Computed values

Within PET-OMAD-S (machine-learned potential), Ag_V in L12 VIr3 (1 in 8) is found to have a ΔE_sub of 3.00 eV. The (101) surface of Mn2NiAl3 (P4/mmm) (8.0 Å film) was studied in MGGAC, where its theoretical bandgap energy equals 0.00 eV. Sb substituting for Se (site 4 of 4) in TaW3S4Se4 (Cm) (1 in 8) was studied in SCAN+rVV10, where its density of states within about 0.4 eV of the Fermi energy equals 0.236 states/eV per atom. P_S in Y6ZnTe3S2 (C2/m) (1 in 6) was studied in GGA-PBEsol, where its density of states within about 0.4 eV of the Fermi energy equals 0.447 states/eV per atom. Within PET-OMAD-S (machine-learned potential), niobium palladium germanide (Nb9Pd25Ge2) (C2) (far pair) is found to have a binding energy E_b of the defect pair (negative for attraction) of 0.488 eV. A neutral Ti vacancy (site 3 of 3) in NaTi5Se8 (C2/m) (28-atom cell) was studied in r2SCAN-L, where its density of states within about 0.4 eV of the Fermi energy equals 0.627 states/eV per atom. A nanosheet of tin gold fluoride (SnAu2F8) (P-1) (2 layers) was studied in rVV10, where its electron affinity (EA) equals 7.55 eV. Pd_Cu in delafossite CuAlO2 (R-3m) (1 in 16) was studied in r²SCAN, where its total spin magnetic moment of the cell equals 1 μ_B and its maximum spin magnetic moment on a single atom equals 0.328 μ_B. ScInGaCrO6 (R3) was studied in GGA-PBEsol, where its net magnetization equals 0.30 Bohr magnetons per atom. Within GGA-PBEsol, a neutral La interstitial in La4Pt (I4/m) (25-atom cell) is found to have a density of states within about 0.4 eV of the Fermi energy of 1.190 states/eV per atom. A (10-10)-oriented surface of lithium yttrium copper phosphide (LiYCu2P2) (P-3m1) (10.2 Å film) was studied in BEEF-vdW, where its WF equals 4.73 eV. Mn_Co (site 2 of 3) in intermetallic RuCo5Cu2 (P-6m2) (20% Mn) was studied in mBEEF, where its density of states within about 0.4 eV of the Fermi energy equals 0.777 states/eV per atom, its spin polarization P close to the Fermi level equals -33.02 %, its total spin magnetic moment of the cell equals 10.93 μ_B and its maximum spin magnetic moment on a single atom equals 3.266 μ_B.